First-principles data

Mg$_{3}$Au [P6$_{3}$cm]
functional: DFT (r2SCAN)
electric field gradient V$_{zz}$ at Au: -6.96 ×10²¹ V/m²
Au quadrupolar asymmetry parameter η$_{Q}$: 0.31
unsigned quadrupole coupling constant (QCC) of Au: 92.0 MHz
maximum gold nuclear quadrupole resonance (NQR) frequency: 46.7 MHz

TaPd4Au4 [I4/mmm]
functional: DFT (r2SCAN)
electric field gradient V$_{zz}$ at Au: 7.08 ×10²¹ V/m²
Au quadrupolar asymmetry parameter η$_{Q}$: 0.36
unsigned quadrupole coupling constant (QCC) of Au: 93.7 MHz
maximum gold nuclear quadrupole resonance (NQR) frequency: 47.8 MHz

HgCd(CO$_{3}$)$_{2}$ [C2/c]
functional: DFT (r2SCAN)
electric field gradient V$_{zz}$ at C: 3.25 ×10²¹ V/m²

MgHgSi$_{2}$P$_{4}$ [I$\bar{4}$]
functional: DFT (r2SCAN)
electric field gradient V$_{zz}$ at Hg: 11.7 ×10²¹ V/m²
Hg quadrupolar asymmetry parameter η$_{Q}$: 0.00